First-principles data

r²SCAN predicts that Mg4NiPdAl2 [P-3m1] (superlattice with a 2 + 2 repeat) has a heat of formation of -0.4 eV per atom.
PBEsol predicts that Mn2Al4GaGe [P-6m2] (superlattice with a 1 + 1 repeat) has a heat of formation of -0.2 eV per atom.
revTPSS gives Zn2C3 [C2/m] (remark: doubtful: it includes the strain energy of another functional's geometry) a heat of formation of 0.6 eV per atom.
PBEsol gives ordered Hf0.5Ti0.5Ag [P2_1/m] (superlattice with a 2 + 2 repeat) a heat of formation of -0.1 eV per atom.
TPSS predicts that Cr5Ge [Cmmm] (remark: doubtful: it includes the strain energy of another functional's geometry) has a heat of formation of 0.0 eV per atom.
PET-OMat-S (machine-learned potential) gives Mg2ZnAs2 [P3m1] a heat of formation of -0.5 eV per atom.
HSE06 predicts that Hf2TaNbSi2 [Pma2] (superlattice with a 2 + 2 repeat) (remark: doubtful: it includes the strain energy of another functional's geometry) has a heat of formation of -0.7 eV per atom.
r²SCAN gives ordered Sn0.5Ge0.5O2 [I-4m2] a heat of formation of -1.7 eV per atom.